First-principles data

When the L12 Al3Sc(111) / CsCl-type IrAl(110) junction (lower crystal first, 5:12 ratio of surface cells, max. strain 1.8%, 19° between close-packed directions of adjacent crystals) is calculated with PBEsol + spin-orbit coupling + Landauer transport (remark: the same calculation in r2SCAN missed its lab check on sharp joins of pure metals; an idealized interface; a layer is distorted or partly rebuilt), the RA is 5.31 fΩ m², the average reflection probability for electrons incident from the lower Al3Sc is 76.6 %, the mean R for electrons entering the interface from the upper IrAl is 59.0 % and the Landauer conductance per unit area is 0.1278 ×10¹⁵ S/m².

When the asymmetric 40.5° grain boundary (5 -14 3)/(-5 -13 6) (Σ23) in CsCl-type IrAl is calculated with PBEsol + spin-orbit coupling + Landauer transport (remark: the same calculation in r2SCAN missed its lab check on pure metals' clean boundaries; a form of nearly equal energy has another resistance; may not be converged), the RA is 8.01 fΩ m², the average electron reflection coefficient is 71.2 % and the Landauer conductance per unit area is 0.08884 ×10¹⁵ S/m².

When the Σ9 (114)[1-10] symmetric tilt grain boundary in rock-salt TiN is calculated with r²SCAN + Landauer transport (remark: this method missed its lab check on pure metals' clean boundaries; may not be converged), the RA is 2.10 fΩ m², the average electron reflection coefficient is 71.6 % and the Landauer conductance per unit area is 0.3404 ×10¹⁵ S/m².

We ran LAK + Landauer transport on the C11b MoSi2(110) homojunction with an interfacial carbon coverage of 7.1 atoms/nm² (layers listed bottom to top, close-packed directions aligned) (remark: the same calculation in r2SCAN missed its lab check on sharp joins of pure metals; an idealized interface; sensitive to the cell, as the crystal has few channels; a lower structure may exist) and found that its RA is 9.13 fΩ m², its average electron reflection coefficient is 49.6 % and its Landauer conductance per unit area is 0.05432 ×10¹⁵ S/m².

We ran PBEsol + Landauer transport on the Σ57 (871)[-111] symmetric tilt grain boundary in bcc Ta (remark: the same calculation in r2SCAN missed its lab check) and found that its RA is 0.428 fΩ m², its average electron reflection coefficient is 43.0 % and its Landauer conductance per unit area is 1.004 ×10¹⁵ S/m².

We ran r²SCAN + Landauer transport on the (5 5 11)_1/(1 1 13)_2 asymmetrical tilt boundary (Σ = 9, [1-10] axis) in f.c.c. aluminum (remark: this method missed its lab check; may depend on the cell's size) and found that its RA is 0.326 fΩ m², its average probability that an electron coming from the (5 5 11) grain is reflected is 31.3 %, its average probability that an electron coming from the (1 1 13) grain is reflected is 32.6 % and its Landauer conductance per unit area is 0.9809 ×10¹⁵ S/m².

We ran r²SCAN + Landauer transport on the Ta-terminated rock-salt TaN(111) / CsCl-type NiAl(110) junction (lower crystal first, 11:8 ratio of surface cells, max. strain 1.8%, 8° between close-packed directions of adjacent crystals) (remark: this method missed its lab check on sharp joins of pure metals; an idealized interface) and found that its RA is 1.59 fΩ m², its average reflection probability for electrons incident from the lower TaN is 74.8 %, its mean R for electrons entering the interface from the upper NiAl is 59.2 % and its Landauer conductance per unit area is 0.4209 ×10¹⁵ S/m².

We ran PBEsol + spin-orbit coupling + Landauer transport on the Σ55 (756)[11-2] symmetric tilt grain boundary in bcc W (remark: the same calculation in r2SCAN missed its lab check) and found that its RA is 1.40 fΩ m², its average electron reflection coefficient is 52.5 % and its Landauer conductance per unit area is 0.3756 ×10¹⁵ S/m².

We ran r²SCAN + Landauer transport on the bcc Mo(110) / D513 Ni2Al3(11-20) junction (lower crystal first, 9:2 ratio of surface cells, max. strain 1.9%, 12° between close-packed directions of adjacent crystals) (remark: this method missed its lab check on sharp joins of pure metals; an idealized interface) and found that its RA is 2.16 fΩ m², its R̄ (incident from bottom Mo) is 74.5 %, its mean R for electrons entering the interface from the upper Ni2Al3 is 50.2 % and its Landauer conductance per unit area is 0.2880 ×10¹⁵ S/m².

We ran r²SCAN + Landauer transport on the BCC Mo(110)/BCC Mo(110) contact with a cubic (B1) HfN(001) interlayer 4 atomic layers thick (layers given from bottom to top, coincidence supercell of 7:5:7 surface cells, strain ≤ 1.7%, close-packed directions rotated by 9° then 9° from one crystal to the next) (remark: this method missed its lab check on sharp joins of pure metals; an idealized interface) and found that its RA is 3.23 fΩ m², its average electron reflection coefficient is 78.7 % and its Landauer conductance per unit area is 0.2437 ×10¹⁵ S/m².

We ran r²SCAN + Landauer transport on the asymmetric 61° (2 4 -3)/(-1 -5 3) GB in C54-phase TiSi2 (lattice parameters ordered a < b < c) (remark: this method missed its lab check on pure metals' clean boundaries) and found that its RA is 2.13 fΩ m², its average probability that an electron coming from the (2 4 -3) grain is reflected is 57.4 %, its average probability that an electron coming from the (-1 -5 3) grain is reflected is 56.8 % and its Landauer conductance per unit area is 0.2687 ×10¹⁵ S/m².

When the fcc Ir(111) / 15.6 O atoms per nm² / fcc Ir(111) junction (listed from the bottom up, close-packed rows parallel, the two leads twinned) is calculated with PBEsol + Landauer transport (remark: the same calculation in r2SCAN missed its lab check on sharp joins of pure metals; an idealized interface; a lower structure may exist), the RA is 0.699 fΩ m², the average electron reflection coefficient is 57.0 % and the Landauer conductance per unit area is 0.8154 ×10¹⁵ S/m².

We ran PBEsol + Landauer transport on the (11 11 -1)_1/(-1-11)_2 asymmetrical tilt boundary (Σ = 9, [1-10] axis) in f.c.c. copper (remark: the same calculation in r2SCAN missed its lab check) and found that its RA is 0.233 fΩ m², its average probability that an electron coming from the (11 11 -1) grain is reflected is 23.0 %, its average probability that an electron coming from the (-1-11) grain is reflected is 19.0 % and its Landauer conductance per unit area is 0.9033 ×10¹⁵ S/m².

When the stack of bcc niobium (110) topped by hcp ruthenium (0001) (lower crystal first, 9:11 ratio of surface cells, max. strain 0.1%, 5° between close-packed directions of adjacent crystals) is calculated with PBEsol + Landauer transport (remark: the same calculation in r2SCAN missed its lab check; an idealized interface), the RA is 0.700 fΩ m², the R̄ (incident from bottom Nb) is 58.0 %, the ⟨R⟩ for electrons impinging from the top Ru lead is 52.9 % and the Landauer conductance per unit area is 0.7925 ×10¹⁵ S/m².

When the bcc Ta(110) / fcc Cu(111) junction (the lowest in energy of 3 small samples, listed from the bottom up, matched at 10:14 surface cells, strained by up to 1.6%, each crystal's close-packed rows turned from the last one's by 9°, with about 50% of the atoms exchanged at random between the two interfacial planes) is calculated with PBEsol + spin-orbit coupling + Landauer transport (remark: the same calculation in r2SCAN missed its lab check on sharp joins of pure metals; the mixing is imposed, and needn't be stable), the RA is 1.08 fΩ m², the R̄ (incident from bottom Ta) is 68.6 %, the ⟨R⟩ for electrons impinging from the top Cu lead is 50.6 % and the Landauer conductance per unit area is 0.5507 ×10¹⁵ S/m².

We ran r²SCAN + Landauer transport on the Σ9 (111)/(-1-15)[1-10] asymmetric tilt grain boundary in bcc Mo (remark: this method missed its lab check) and found that its RA is 1.08 fΩ m², its average probability that an electron coming from the (111) grain is reflected is 56.6 %, its average probability that an electron coming from the (-1-15) grain is reflected is 57.4 % and its Landauer conductance per unit area is 0.5260 ×10¹⁵ S/m².